First-principles data

compound & theory & remark & forward barrier from the local minimum just before the transition state [eV] & reverse barrier from the local minimum just after the transition state [eV] \\
\hline
the reaction Al(CH3CH(CH2)CH3)* → Al* + CH3CH(CH2)CH3* on η2-CuAl(001) & non-spin-polarized r2SCAN+rVV10//rev-vdW-DF2 & the same calculation in rev-vdW-DF2 missed its lab check; these minima needn't be the lowest & 0.192 & -0.033 \\